Formula  Space group  Method  Result
PtBe12  I4/mmm, No. 139  r2SCAN  resistivity times mean free path along worst axis 25.8 ×10⁻¹⁶ Ω m²
SrSiAs2  I-42d, No. 122  r2SCAN+rVV10  calculated least direct gap 1.25 eV